Computed values

crystal	space group	theory	theoretical minimum direct band gap [eV]	calculated density [g/cm^3]	energy above the lowest-energy combination of other phases [meV per atom]
CrHf7O16Sr	P1	PBE0	5.15	8.75	55